Calculated properties

aqueous Sn(OH)₃-OSn(OH)₃ + H₃PO₄ reaction (Sn–O cleavage, SnO₂ cluster model), 3 further explicit waters, etchant at 1 mol/L, a path on which the metal first binds the new group by LC-ωPBE-D3(BJ)/SMD//B3LYP-D4 (remark: this method missed its lab check; the vibrations don't confirm a saddle; includes the metal's uptake of water; the metal may hold too few waters; forms with a further bridge, which can be much lower, were left out) => ΔG_TS1 referenced to the separate reactants (Sn–O bond making and H transfer, T = 25 °C) -68.5 kJ mol⁻¹